DFT results

Compound	Symmetry	Theory	Mean distance from the I site to its 4 nearest neighbours [Å]
monoclinic Cu2NI	C2	DFT (PBEsol)	3.053